Computed values

Formula & Space group & Case & Theory & Remark & Result & expt. \\
\hline
Cd2PI & P3m1 & (11-20) surface plane, thickness t = 4.3 Å & PBE0@PBE & - & theoretical Eg (direct) 4.070 eV & - \\
C40 NbSi2 & - & (0001) surface plane, thickness t = 13.1 Å & r²SCAN & doubtful: it includes the strain energy of another functional's geometry & surface energy γ 2.36 J/m2 & - \\
Al4P3As & R3m & (11-20) surface plane, thickness t = 5.9 Å & PBE+D3 & - & EA 5.28 eV & - \\
In2Al2PAs3 & R3m & neutral vacant arsenic site (next to 4 In), 32-site supercell, all Δμ = 0 relative to the elemental phases & PBE & doubtful: it includes the strain energy of another functional's geometry & E_f 1.79 eV & - \\
InCuGa2O4 & P-6m2 & neutral antisite copper on the gallium sublattice, 32 atoms per supercell & PBEsol & doubtful: the moment doesn't fit the electron count, so bands are partly filled on this k-mesh & net magnetic moment of the simulation cell (spin only) 1.625 Bohr magnetons; largest on-site spin moment 0.744 Bohr magnetons & - \\
KBr & R-3m & selenium dopant on a bromine site, -2.4% (111) epitaxial strain, dopant fraction 1/16 & PBE & - & theoretical widest gap in the density of states around EF 3.312 eV; theoretical gap between the highest occupied and lowest unoccupied levels 0.000 eV & undoped KBr (Fm-3m): band gap = 7.5 eV \\
Al2AsP & P-4m2 & - & GW (G₀W₀@PBE) & - & theoretical Eg 1.83 eV & - \\
K10Au2As3P & P3m1 & - & PET-OMAD-S (machine-learned potential) & - & highest zone-center phonon frequency of the computed cell 320.7 1/cm; enthalpy of mixing ΔH_mix from the P63/mmc end members K5AuAs2 and K5AuP2 0.140 meV atom⁻¹ & - \\